First-principles data

Formula & Space group & Case & Theory & Result \\
\hline
HfSeTe & P3m1 & +3% uniaxial strain along [1-100] & PBE+D3(BJ) & a 3.874 Å; c 6.338 Å; crystal density 7.903 g cm⁻³; average distance from each atom to its closest neighbor 2.735 Å; minimum first-shell coordination distance d_min of Te 2.880 Å; distance from tellurium to the furthest atom in its first coordination sphere 2.903 Å \\
MgSnZn₂O₄ (magnesium tin zinc oxide) & P4̄2m & - & mBJ & computed E_g 1.49 eV \\